When cubic GaSc₃Si [Pm3̄m] is calculated with rev-vdW-DF2, the E_f is -0.2 eV atom⁻¹.
When hexagonal WAsI [P6̄m2] is calculated with DFT-LDA, the E_f is 0.2 eV atom⁻¹.
We ran GGA-PBEsol on monoclinic Ti₂ZnMgO₆ [Cm] and found that its E_f is -2.7 eV atom⁻¹.
When monoclinic Bi₂AlCuP₂ [C2] is calculated with GGA-PBEsol, the E_f is 0.0 eV atom⁻¹.
We ran SevenNet-0 (machine-learned potential) on cubic Nb₄N [Pm3̄m] and found that its E_f is -0.4 eV atom⁻¹.
When rhombohedral NbPb₃PO₈ [R3m] is calculated with r²SCAN (remark: doubtful: it includes the strain energy of another functional's geometry), the E_f is -2.1 eV atom⁻¹.
We ran GGA-PBE on TmNiGe2 [Immm] and found that its E_f is -0.7 eV atom⁻¹.
We ran GGA-PBE on cubic SnTiSr₂O₆ [Fm3̄m] and found that its E_f is -2.7 eV atom⁻¹.
When orthorhombic Sb₂Fe₂Al₂O₉ [Pbam] is calculated with PBE+U, the E_f is -2.3 eV atom⁻¹.
We ran PET-OMat-S (machine-learned potential) on hexagonal Pb₂Mo [P6₂22] and found that its E_f is 0.7 eV atom⁻¹.
We ran DFT-LDA on ZrV3Si8 [C222] (remark: doubtful: it includes the strain energy of another functional's geometry) and found that its E_f is -0.5 eV atom⁻¹.
When monoclinic NiPtMo₂ [P2/m] is calculated with GGA-PBE, the E_f is 0.0 eV atom⁻¹.
When rhombohedral Zn₃CdMgS₅ [R3m] is calculated with MACE-MPA-0+D3(BJ) (machine-learned potential), the E_f is -0.9 eV atom⁻¹.
When rhombohedral Hf₂ZrN₄ [R3m] is calculated with GGA-PBE (remark: doubtful: it includes the strain energy of another functional's geometry), the E_f is -1.6 eV atom⁻¹.
When monoclinic Co₂PdAuGe₄ [Pm] is calculated with GGA-PBE, the E_f is -0.1 eV atom⁻¹.
When Sr2RuSnO6 [C2/m] is calculated with GGA-PBEsol, the E_f is -2.1 eV atom⁻¹.
We ran PBE+D3(BJ) on orthorhombic Ag₂Cs₂Br₃Cl₃ [Fmm2] and found that its E_f is -1.2 eV atom⁻¹.
When monoclinic SiGe₅Sb₈ [Pm] is calculated with GGA-PBE, the E_f is 0.3 eV atom⁻¹.
When hexagonal ReWTe₄ [P6̄m2] is calculated with PET-MAD-S 1.6 (machine-learned potential) (remark: doubtful: it includes the strain energy of another functional's geometry), the E_f is 0.1 eV atom⁻¹.
When GaY2N3 [P3m1] is calculated with PET-OMAD-S (machine-learned potential), the E_f is -1.2 eV atom⁻¹.
We ran MACE-MPA-0 (machine-learned potential) on filled skutterudite Os₄CaSb₁₂ [Im3̄] and found that its E_f is -0.1 eV atom⁻¹.
When monoclinic Ni₃CoGe₂Si₂ [Pm] is calculated with SevenNet-l3i5 (machine-learned potential), the E_f is -0.4 eV atom⁻¹.
When monoclinic NbTaP₂ [Pm] is calculated with r²SCAN, the E_f is -0.5 eV atom⁻¹.
When La2In3Sn2Pb [Pmmm] is calculated with GGA-PBEsol (remark: doubtful: it includes the strain energy of another functional's geometry), the E_f is -0.6 eV atom⁻¹.